formula  symmetry  functional  result
orthorhombic C14H14CdN4O4  #45  r²SCAN+rVV10  N 2p PDOS per atom integrated over occupied states 3.7; normalized first moment of the occupied N 2p projected density of states about the VBM -6.03 eV; H 1s PDOS per atom integrated over occupied states 0.6; normalized first moment of the occupied H 1s projected density of states about the VBM -6.99 eV
BaRu2Ga3  Cmcm  DFT-r2SCAN  Ga 4p PDOS per atom integrated over occupied states 2.2; centroid of the occupied Ga 4p PDOS (EF = 0) -2.99 eV
triclinic C9H8O4S  #2  r²SCAN+rVV10  S 3p PDOS per atom integrated over occupied states 3.8; normalized first moment of the occupied S 3p projected density of states about the VBM -2.96 eV
orthorhombic Ga5Ni3La2  #72  DFT-r2SCAN  La 5d PDOS per atom integrated over occupied states 2.3; centroid of the occupied La 5d PDOS (EF = 0) -2.53 eV; La 4f PDOS per atom integrated over occupied states 0.2; centroid of the occupied La 4f PDOS (EF = 0) -1.62 eV; Ni 3d PDOS per atom integrated over occupied states 8.8; centroid of the occupied Ni 3d PDOS (EF = 0) -1.84 eV
rhombohedral Co2Fe3NbP6O24  #146  r²SCAN+U  P 3p PDOS per atom integrated over occupied states 1.0; normalized first moment of the occupied P 3p projected density of states about the VBM -5.30 eV; O 2p PDOS per atom integrated over occupied states 5.1; normalized first moment of the occupied O 2p projected density of states about the VBM -3.11 eV
CaNi6Cu6  Immm  DFT-r2SCAN  Ni 3d PDOS per atom integrated over occupied states 9.0; centroid of the occupied Ni 3d PDOS (EF = 0) -1.65 eV; Cu 3d PDOS per atom integrated over occupied states 9.8; centroid of the occupied Cu 3d PDOS (EF = 0) -2.87 eV
triclinic RbCs2IF6  #2  DFT-r2SCAN  Cs 5p PDOS per atom integrated over occupied states 5.9; normalized first moment of the occupied Cs 5p projected density of states about the VBM -5.59 eV; Rb 4p PDOS per atom integrated over occupied states 6.0; normalized first moment of the occupied Rb 4p projected density of states about the VBM -8.45 eV; I 5p PDOS per atom integrated over occupied states 3.0; normalized first moment of the occupied I 5p projected density of states about the VBM -3.69 eV
orthorhombic Al3Fe  #63  DFT-r2SCAN  Fe 3d PDOS per atom integrated over occupied states 7.2; centroid of the occupied Fe 3d PDOS (EF = 0) -1.54 eV; Al 3p PDOS per atom integrated over occupied states 2.2; centroid of the occupied Al 3p PDOS (EF = 0) -3.93 eV
monoclinic CsCN5  #14  DFT-r2SCAN  Cs 5p PDOS per atom integrated over occupied states 6.0; normalized first moment of the occupied Cs 5p projected density of states about the VBM -6.42 eV; C 2p PDOS per atom integrated over occupied states 2.1; normalized first moment of the occupied C 2p projected density of states about the VBM -5.70 eV; N 2p PDOS per atom integrated over occupied states 3.3; normalized first moment of the occupied N 2p projected density of states about the VBM -3.70 eV
triclinic C14H14F6N2O6S2  #2  r²SCAN+rVV10  C 2p PDOS per atom integrated over occupied states 2.6; normalized first moment of the occupied C 2p projected density of states about the VBM -4.72 eV; H 1s PDOS per atom integrated over occupied states 0.6; normalized first moment of the occupied H 1s projected density of states about the VBM -5.18 eV; O 2p PDOS per atom integrated over occupied states 4.8; normalized first moment of the occupied O 2p projected density of states about the VBM -2.48 eV
tetragonal AgCs2HCl6  #136  r²SCAN+rVV10  Cs 5p PDOS per atom integrated over occupied states 6.0; normalized first moment of the occupied Cs 5p projected density of states about the VBM -6.11 eV; Ag 4d PDOS per atom integrated over occupied states 9.3; normalized first moment of the occupied Ag 4d projected density of states about the VBM -4.13 eV; H 1s PDOS per atom integrated over occupied states 0.5; normalized first moment of the occupied H 1s projected density of states about the VBM -4.65 eV
tetragonal Mo2YLaO8  #82  r²SCAN+U  Mo 4d PDOS per atom integrated over occupied states 3.5; normalized first moment of the occupied Mo 4d projected density of states about the VBM -5.44 eV; O 2p PDOS per atom integrated over occupied states 4.8; normalized first moment of the occupied O 2p projected density of states about the VBM -4.44 eV
tetragonal Al5Ti3  #123  DFT-r2SCAN  Ti 3d PDOS per atom integrated over occupied states 3.0; centroid of the occupied Ti 3d PDOS (EF = 0) -1.51 eV; Al 3p PDOS per atom integrated over occupied states 2.3; centroid of the occupied Al 3p PDOS (EF = 0) -3.48 eV
monoclinic UAcRb2Te4  #10  r²SCAN+rVV10  Rb 4p PDOS per atom integrated over occupied states 6.0; normalized first moment of the occupied Rb 4p projected density of states about the VBM -12.14 eV; Ac 6d PDOS per atom integrated over occupied states 1.9; Ac 5f PDOS per atom integrated over occupied states 0.4; normalized first moment of the occupied Ac 5f projected density of states about the VBM -3.19 eV; U 6d PDOS per atom integrated over occupied states 1.9
Y4Ga2O  I4/mmm  DFT-r2SCAN  Y 4d PDOS per atom integrated over occupied states 1.8; centroid of the occupied Y 4d PDOS (EF = 0) -2.31 eV; Ga 4s PDOS per atom integrated over occupied states 1.2; centroid of the occupied Ga 4s PDOS (EF = 0) -6.18 eV; Ga 4p PDOS per atom integrated over occupied states 2.7; centroid of the occupied Ga 4p PDOS (EF = 0) -1.53 eV
LaPtAg2  Cmcm  DFT-r2SCAN  Ag 4d PDOS per atom integrated over occupied states 9.8; centroid of the occupied Ag 4d PDOS (EF = 0) -4.84 eV